Calculated properties

## triclinic V₅MgO₁₂ (No. 1)
r²SCAN+U results
density ρ: 3.24 g/cm³
energy above the convex hull of competing phases: 43 meV atom⁻¹

## triclinic Al₃Fe₅Ca₈O₂₀ (No. 1)
r²SCAN+U results
formation energy from the elements: -2.79 eV atom⁻¹

## rhombohedral AlZnAsS (No. 160)
Boltzmann equation in r²SCAN+rVV10 results
fractional contribution of intermode tunnelling to κph at T = 300 K from the phonon Boltzmann equation in r2SCAN: 0.51 %
anisotropy factor κ_lat(max)/κ_lat(min) at T = 300 K from the BTE with the r2SCAN meta-GGA: 1.05
smallest eigenvalue of the κL tensor at 300 K (r2SCAN-BTE): 18.87 W/mK
mean relative phonon linewidth at 300 K (BTE, r2SCAN): 0.98 %
κl,avg (300 K, phonon BTE, r2SCAN): 19.51 W/mK

## hexagonal In₆Ni₄Ca (No. 187), spin-orbit: if heavy
r²SCAN with the coupling to phonons results
Sommerfeld constant from r2SCAN with any spin-orbit coupling correction included: 11.69 mJ/(mol K²)

## orthorhombic IrNb₅ (No. 65)
the bands' velocities (r²SCAN, with PBEsol's spin-orbit correction) results
Drude plasma frequency from r2SCAN, SOC-corrected where applicable: 5.48 eV

## monoclinic Cd₃Se₂S (No. 9)
self-consistent phonons (a learned potential corrected by r²SCAN+rVV10, on DFT's structure as the potential relaxed it when warm) results
SCPH stabilisation temperature with a machine-learned force field corrected to the r2SCAN level: 0.0 K
degree of anharmonicity σ at 300 K from SCPH with a machine-learned potential corrected to r2SCAN, neglecting zero-point vibrations: 0.27
SCPH static frequency of the lowest cell-doubling phonon at 300 K with an r2SCAN-corrected MLIP: 27 cm-1
static SCPH frequency of the lowest zone-center optical mode at 300 K using an r2SCAN-corrected MLIP: 32 cm-1
SCPH static frequency of the lowest Γ-point optical mode (if polar) at 300 K with an r2SCAN-corrected MLIP: 32 cm-1
lowest static phonon frequency in the supercell at 300 K (SCPH, r2SCAN-corrected potential): 23 cm-1

## orthorhombic Cs₂GeTe₄ (No. 62), (101)-oriented surface
r²SCAN results
surface energy per unit area: 0.15 J/m2

## orthorhombic ZrCuKS₃ (No. 63)
r²SCAN results
net magnetization: 0.00 μB per atom

## BiSc4Te3 (Cmmm)
r²SCAN+rVV10 results
density ρ: 6.27 g/cm³
energy above the convex hull of competing phases: 61 meV atom⁻¹
crystal binding energy relative to isolated atoms: 4.55 eV atom⁻¹
DOS at EF: 0.64 per eV per atom

## monoclinic lanthanum oxyorthosilicate (No. 14)
PBE0, of the electrons alone, at long wavelengths results
Δn: 0.035
index of refraction: 1.848
experimental value: refractive index 1.855 (at 589 nm, middle principal value)

## orthorhombic AlMgON (No. 29)
DD-RSH-CAM results
calculated minimum direct energy gap less the fundamental gap with the dielectric-dependent range-separated hybrid DD-RSH-CAM: 0.00 eV

## rhombohedral In₂Y₂Te (No. 166)
r²SCAN results
second-highest principal plasma energy divided by the highest: 1
solar-weighted absorptance of a planar surface: 44 %
visible light transmission (VLT) at 10 nm film thickness: 41 %
plasmonic quality factor −ε1/ε2 at 633 nm: 0.30
reflectance at 633 nm: 54 %
difference in %R between polarizations (λ = 633 nm): 9 points

## hexagonal GaHf₂C (No. 194)
r²SCAN results
net magnetization: 0.00 μB per atom

## LiGaMo2O8 (P-1), (11-1) surface
r²SCAN results
surface energy per unit area: 0.37 J/m2

## BaCuTe2 (P4/nmm), (113) surface
r²SCAN results
E_vac − EF: 4.58 eV

## tetragonal Sn₂Pd₈Ge (No. 123)
Ziman's formula (on r²SCAN's electron-phonon coupling, with PBEsol's spin-orbit correction) results
temperature coefficient of the phonon-limited resistivity at 300 K (r2SCAN, with any spin-orbit correction): 0.349 % per K

## D023 hafnium trialuminide, (116)-oriented surface
r²SCAN results
surface energy per unit area: 1.66 J/m2

## orthorhombic Pt₅Mn₂Ge (No. 55), (201)-oriented surface
r²SCAN+rVV10 results
surface energy per unit area: 1.81 J/m2

## orthorhombic Hf₃SiC (No. 63)
r²SCAN+rVV10 results
net magnetization: 0.00 μB per atom

## tetragonal TaCuAg₂Te₄ (No. 111)
r²SCAN results
density ρ: 6.51 g/cm³
energy above the convex hull of competing phases: -6 meV atom⁻¹
crystal binding energy relative to isolated atoms: 3.63 eV atom⁻¹

## tetragonal PtZrLa (No. 129)
r²SCAN+D4 results
B0: 93 GPa

## orthorhombic Ga₄HgAs₄Se (No. 44), (100)-oriented surface
r²SCAN+rVV10 results
surface energy per unit area: 0.72 J/m2

## tetragonal ZnFe (No. 123), transition: Curie
r²SCAN linear response results
linear-response mean-field estimate of the Curie point: 1537 K
θCW (linear response): 1537 K
magnon bandwidth from linear-response theory: 820 meV

## Ba2BiInSe5 (Cmc21)
r²SCAN+rVV10 results
κL along a at 300 K (BTE, r2SCAN): 2.14 W/mK
lattice contribution to the thermal conductivity along b at 300 K (Boltzmann transport, r2SCAN meta-GGA): 0.72 W/mK
lattice contribution to the c-axis thermal conductivity at 300 K from Boltzmann transport theory at the r2SCAN level: 0.86 W/mK
phonon MFP at 50% of cumulative κL at 300 K from the Boltzmann transport equation with r2SCAN: 18.7 nm
r2SCAN-BTE orientationally averaged lattice thermal conductivity at 300 K in the isotopically pure limit: 1.25 W/mK
4ph scattering rate Γ_4ph normalised by the total rate for heat-carrying modes at 300 K (BTE with r2SCAN force constants): 8.4 %

## RbCuHfSe3 (P21/m)
r²SCAN results
B0: 35 GPa

## chalcopyrite lithium aluminum telluride
DD-RSH-CAM with spin-orbit coupling results
calculated minimum direct energy gap less the fundamental gap with the dielectric-dependent range-separated hybrid DD-RSH-CAM: 0.00 eV

## trigonal GeIBr (No. 164)
a calculation of effective masses (r²SCAN on HSE06+D3's structure, without spin-orbit coupling) results
abs(Ev↑ − Ev↓): 0.00 eV

## BaCdO2 (Pnma)
HSE06 results
calculated Eg (direct): 2.37 eV

## cubic Rh₄Ca₃Ge₄ (No. 217)
r²SCAN results
formation energy from the elements: -0.83 eV atom⁻¹

## rhombohedral ZnCdSeS (No. 160)
strained cells' levels (r²SCAN, without spin-orbit coupling) results
hole deformation potential: 2.8 eV

## tetragonal vanadium(II) fluoride (No. 136)
r²SCAN results
formation energy from the elements: -3.04 eV atom⁻¹

## titanium tin carbide MAX phase (No. 194)
r²SCAN results
density ρ: 6.32 g/cm³
energy above the convex hull of competing phases: -40 meV atom⁻¹
crystal binding energy relative to isolated atoms: 5.86 eV atom⁻¹
DOS at EF: 0.43 per eV per atom
experimental value: density 6.36 g/cm³